First-principles data

GGA-PBEsol gives a (10-11) slab of Ti6WO12 in R-3, #148 (11.3 Å film) a largest spin moment on one atom of 0.335 μB. GGA-PBEsol predicts that MnCo4Pd in P2/m, #10 has a bulk modulus of 193 GPa. HSE06 hybrid DFT gives Ag3Rh3Co6Al4 in Cm (remark: doubtful: it includes the strain energy of another functional's geometry) a formation energy of -0.32 eV per atom. PBEsol+DMFT predicts that sigma-Ni2P2O7 (remark: not the ground state) has a largest lasting moment of a d shell in the paramagnet of 1.900 μB and a largest instantaneous moment of a d shell of 1.926 μB. PET-OMAD-S+D3(BJ) (machine-learned potential) gives a (001) slab of cubic CaZrF6 (4.3 Å film) a surface energy of 0.42 J/m². HSE06 hybrid DFT gives Pd3PtIn4 in Im-3m, #229 a formation energy of -0.69 eV per atom. GGA-PBEsol gives Mn3FePdNi5 in Pmm2, #25 a mean distance from Mn to its 12 nearest neighbours of 2.541 Å. GGA-PBEsol predicts that the Ge_Nb defect in Nb2AlC MAX phase (1 in 16) has a substitution energy of 4.07 eV. PET-OMat-S (machine-learned potential) predicts that InAl2P2As in Cm has a formation energy of -0.46 eV per atom. MACE-MPA-0 (machine-learned potential) predicts that ScTi2Ni3 in P4/mmm, #123 has a volume of 14.5 Å³ per atom. DFT-LDA gives a (010) film of TaW2Mo (about 11 Å thick (on the ordered crystal's own axes), with Ti for the outermost Mo) a density of states within about 0.2 eV of the Fermi level of 0.782 states/eV per atom. DSH predicts that the F_O defect (3-fold site) in SrMgS2O8 in R-3, #148 (1 in 24) (remark: doubtful) has a calculated widest gap near the Fermi level of 5.651 eV. HSE06 hybrid DFT predicts that the neutral V_O defect (site 1 of 3) in CaNb2O6 in C2/m, #12 (36-atom cell, from the pure elements) (remark: doubtful: it includes the strain energy of another functional's geometry) has a formation energy of 6.20 eV. HSE06 hybrid DFT gives a (10-10) slab of KScSe2 in P-3m1, #164 (13.6 Å film) a calculated band gap of 2.64 eV. HSE06 hybrid DFT gives a (010) slab of MgZn4Se4Te in Cm, #8 (6.1 Å film) an electron affinity of 3.24 eV. v2-sregTM gives Hf3Ir2CuAl3 in P-62m (remark: doubtful) a density of states within about 0.2 eV of the Fermi level of 0.357 states/eV per atom. r2SCAN meta-GGA gives a (101) slab of Nb2Co2In in P4/mbm, #127 (8.4 Å film) a density of states within about 0.2 eV of the Fermi level of 0.799 states/eV per atom. PET-OMat-S (machine-learned potential) gives the neutral V_Sc defect (site 2 of 2) in Sc2GaAl2N5 in R3m, #160 (40-atom cell, from the pure elements) a formation energy of 8.03 eV. MVS gives the (101) surface of TiTaSi in P4/nmm (9.6 Å film) a density of states within about 0.2 eV of the Fermi level of 0.846 states/eV per atom. PET-OMat-S (machine-learned potential) predicts that a (010) slab of ordered TiTa0.5Nb1.5 in P-1, #2 (10.7 Å film) has a surface energy of 2.01 J/m². r2SCAN meta-GGA predicts that Ge substituting for In (6-fold site) in MgIn2O4 in Imma (1 in 8) has a calculated widest gap near the Fermi level of 1.861 eV and a calculated gap between filled and empty levels of 0.000 eV. HSE06 hybrid DFT predicts that a neutral Sc interstitial in MgSc14Hf in P4/mmm (32-atom cell) has a density of states within about 0.4 eV of the Fermi level of 1.012 states/eV per atom. r²SCAN+SOC predicts that the Si_Pd defect in delta-Pd2Al3 (1 in 18) has a substitution energy of 2.58 eV. HSE06 hybrid DFT gives the neutral V_Cr defect in a sheet of Cu2CrS4 (28-atom cell) (remark: doubtful) an electron affinity of 5.30 eV.